Simulation summary

Formula	System	Theory	Remark	NQCC C_Q for Ga-71 [MHz]
a-InGaZnO4 (cooling rate 270 K/ps)	Ga atom (bonded to 4 O at 1.83 to 1.90 Å), quenched, defect-free, sample ID 4	r2SCAN with semicore states	such values missed their lab check; a learned potential made the glass	13.1